Simulation summary

HSE06 hybrid DFT gives a Cl-for-Se substitution in Ga$_{2}$SeTe$_{2}$ (No. 9) (1/6 substitution) (remark: doubtful: it includes the strain energy of another functional's geometry) a ΔE$_{sub}$ of 0.4 eV. r²SCAN+SOC predicts that an In-for-Sn substitution (next to 3 Si and 1 Sn) in GeSi$_{12}$Sn$_{3}$ (No. 8) (1/9 substitution) (remark: doubtful: the average over energy may be far from the value at the Fermi level itself, and can even change the other way) has a mean density of states in a window of roughly ±0.4 eV centred on E$_{F}$ of 0.068 states/eV per atom. r²SCAN+SOC gives a neutral Sn monovacancy (site 1 of 3) in Ni$_{2}$Au$_{3}$CuSn$_{6}$ intermetallic (No. 164) (supercell size: 36 atoms, reference: pure elements) an energy of formation of 1.4 eV. DFT (PBEsol) gives the (100) surface plane of SrAu$_{2}$Zn$_{2}$ intermetallic (No. 139) (6.3 Å thick layer) (remark: doubtful) a mean density of states in a window of roughly ±0.2 eV centred on E$_{F}$ of 0.387 states/eV per atom.